Calculated properties

compound  system  theory  remark  E_B(Zr 3d5/2) − E_B(substrate Zr 3d5/2) [eV]
surface-hydroxylated m-ZrO2(001) (7.5 OH_br/nm²)  surface Zr atom (bonded to 6 O, and to N of the adsorbate; 1.0 Å below the adsorbate-free surface's top heavy atom) beside the adsorbed product of the step O-H* + O-Hf(C5H5)(NMe2)2* → (O)2Hf(C5H5)(NMe2)* + HNMe2 (earlier: HfCp(NMe2)3 binds at O-H and loses NMe2 as HNMe2), coverage = 0.93/nm2  PBEsol ΔSCF on r2SCAN+rVV10 geometries  its lab check passed, but had no case like this; the product may have lower forms; less sure for a transition metal in a compound  -0.09